Calculated properties

Calculations on antipolar orthorhombic (Pbca) HfO<sub>2</sub> co-doped with 6.25 cat.% Ca and 6.25 cat.% Mo (stress-free, Hf<sub>28</sub>Ca<sub>2</sub>Mo<sub>2</sub>O<sub>64</sub> SQS supercell, one configuration) with r2SCAN+rVV10 yield a volume per cation of 33.00 Å^3.